DFT results

According to DFT (r2SCAN), a Zn atom (bonded to 4 O; 3.15 Å from the defect) at an O vacancy holding two H (charge +2; as one H on metal and a hydroxyl; the missing O was bonded to 2 In and 2 Zn; nearest metals In at 1.9 Å, In at 2.1 Å, Zn at 2.4 Å, Zn at 3.1 Å and Ga at 3.6 Å) in low-density a-InGaZnO4 model with ρ = 5.53 g·cm⁻³ (remark: not checked against measurements; a learned potential made the glass; without the cell's charged background, about 0.2 eV higher per unit of positive charge; with the core hole its sign may differ) has an initial-state Zn 1s binding-energy shift (relative to its element's mean in the defect-free film) of 0.62 eV and an initial-state Zn 1s binding-energy shift (relative to the same atom without the defect) of 0.39 eV.

At the rev-vdW-DF2 level, the band of the antisymmetric deformation of CH3 bonded to Si (6 modes per cell) at the reacting site after the step N-H* + SiMe3(NMe2) → N-SiMe3* + HNMe2 on α-cristobalite SiO2(101) surface with 4.9 NH2/nm² (1.6 nm² surface cell) (remark: not checked against measurements; one of several forms of this termination; the product may have lower forms) shows an infrared intensity (per cell, field normal to the surface) of 3.7 km/mol.